Computed values

Compound & System & Theory & Remark & Transverse orbital magnetoresistance Δρ/ρ (averaged over three axes, with field times mean free path at 100 T nm) [%] & Transverse orbital magnetoresistance Δρ/ρ (averaged over three axes, with field times mean free path at 1000 T nm) [%] & Longitudinal orbital magnetoresistance Δρ/ρ (averaged over three axes, with field times mean free path at 100 T nm) [%] & Longitudinal orbital magnetoresistance Δρ/ρ (averaged over three axes, with field times mean free path at 1000 T nm) [%] \\
\hline
Heusler InNi2Sc & relaxed using the r2SCAN functional & LAK + Boltzmann transport with a constant mean free path & not checked against measurements & 0.80 & 25 & 0.25 & 6.9 \\